First-principles data

We ran DFT (PBE) on a neutral H vacancy (1-fold site) in KCuH3 in I4/mcm (30-atom cell) and found that its calculated ε(lowest unoccupied) − ε(highest occupied) is 0.000 eV.
We ran DFT (r2SCAN) on PtCo2Si6 in Immm and found that its volume is 14 Å^3/atom.